Computed values

CoPdGe [#189] was studied in r2SCAN, where its K_0 equals 160 GPa.
Fe8Ti3O16 [#122] was studied in r²SCAN+U, where its K_0 equals 137 GPa.
Ba2Sm2Mn4O11 [#72] was studied in r2SCAN, where its K_0 equals 139 GPa.
RbSrSi2NH6F22 [#1] was studied in r2SCAN, where its K_0 equals 15 GPa.
Within r2SCAN, CoPd5Te4 [C2] is found to have a K_0 of 81 GPa.
Gd2Ge2O7 [P1] was studied in r2SCAN, where its K_0 equals 121 GPa.
Mn2NiCuSb2 [F-43m] was studied in r2SCAN, where its K_0 equals 101 GPa.
Within r²SCAN+U+rVV10, Ni2Fe10O15(SeO3)2 [#167] is found to have a K_0 of 153 GPa.
BaZrF6 [#225] was studied in r2SCAN, where its K_0 equals 43 GPa.
NbCrC2 [#166] was studied in PBEsol, where its K_0 equals 295 GPa.
MgNiO(BO3) [#14] was studied in r²SCAN+U, where its K_0 equals 150 GPa.
Within PBEsol, Zr2Fe3Si [#194] is found to have a K_0 of 183 GPa.
LiBaRuF6 [#14] was studied in r2SCAN, where its K_0 equals 45 GPa.
ZrReB3 [#63] was studied in r2SCAN, where its K_0 equals 285 GPa.
Within r2SCAN, RhSeF [#186] is found to have a K_0 of 40 GPa.
Within r²SCAN+D4, W3Se2S14 [P1] is found to have a K_0 of 27 GPa.
FePd6Sn [Fm-3m] was studied in r2SCAN, where its K_0 equals 176 GPa.
Within r²SCAN+rVV10, SbI2Cl [#62] is found to have a K_0 of 10 GPa.
HfFe11Co4Be32 [#216] was studied in r2SCAN, where its K_0 equals 151 GPa.
Within r2SCAN, Nb2V4InSn [P4/mmm] is found to have a K_0 of 139 GPa.
FeVO3 [#12] was studied in r2SCAN, where its K_0 equals 185 GPa.
RbInO2 [I-42d] was studied in r²SCAN+rVV10, where its K_0 equals 51 GPa.
Within r2SCAN, KCN [C2/m] is found to have a K_0 of 16 GPa. In experiments on KCN (cubic, Fm-3m), the bulk modulus is 14.3 GPa (single crystal, 298 K, derived from single-crystal elastic constants).
GdAl22O34 [#2] was studied in r2SCAN, where its K_0 equals 167 GPa.
Within PBEsol, PrCd3 [#225] is found to have a K_0 of 66 GPa.
NiAlO2(OH)2 [#26] was studied in r²SCAN+U, where its K_0 equals 132 GPa.
Cu11O8(AsO4)2 [#2] was studied in r2SCAN, where its K_0 equals 128 GPa.
Within r2SCAN, LiMg2FeTe4 [#121] is found to have a K_0 of 32 GPa.
Within r2SCAN, Nb2Fe3Al [#194] is found to have a K_0 of 164 GPa.
Within r2SCAN, Ag2Se [#87] is found to have a K_0 of 18 GPa.
Ta19Ir18Cu3 [#129] was studied in r2SCAN, where its K_0 equals 280 GPa.
L10 MnRh [P4/mmm] was studied in PBEsol, where its K_0 equals 218 GPa.